We ran r²SCAN on Li3Tl in Fm-3m and found that its DOS at the Fermi level is 0.36 per eV per atom. We ran r²SCAN on Ni6Pt5Ge in Immm and found that its minimum Ni–Pt interatomic distance is 2.58 Å and its minimum Pt–Ge interatomic distance is 2.58 Å. When Mn2V3Te8 in C2/m is calculated with r2SCAN+rVV10, the total magnetic moment per atom is 1.03 Bohr magnetons per atom. When La3FeGaS7 in P63 is calculated with HSE, the calculated bandgap is 2.63 eV. When pseudocubic CdIn2Se4 is calculated with r2SCAN+rVV10, the me* (∥ ab) is 0.17 m0 and the me* along c is 0.15 m0. Measurements on it find an electron mass of 0.15 m_e (α, 300 K, thermoelectric power). We ran r2SCAN+rVV10 on LiBaInSb2 in I-4m2 and found that its electron effective mass m* is 0.26 m0. We ran r²SCAN on TlInF3 in I4/mmm and found that its electron effective mass m* is 0.96 m0. We ran r²SCAN on VCrP2 in Pmc21 and found that its total magnetic moment per atom is 0.00 Bohr magnetons per atom. When Ag2Ga3 in P-3m1 is calculated with r²SCAN, the atomic volume is 18.7 Å3/atom. We ran r²SCAN on RbBBr4 in Pmn21 and found that its r2SCAN band gap without spin-orbit coupling is 5.23 eV. When Si in Cmcm is calculated with r2SCAN shifted to the HSE06 gap, the refractive index na at 589 nm is 3.50, the refractive index nb at 589 nm is 3.55 and the refractive index nc at 589 nm is 3.54. As measured, Si (Fd-3m) has a refractive index of 3.4179 (at 10000 nm, 300 K) and a refractive index of 3.42 (mid-infrared). We ran r2SCAN+U on CsMn(CO3)2 in P-1 and found that its size of the Mn NMR quadrupolar coupling CQ is 27.1 MHz, its highest-frequency Mn NQR line is 8.06 MHz, its C-site Vzz is 2.86 ×10²¹ V/m² and its (Vxx − Vyy)/Vzz at the C site is 0.34.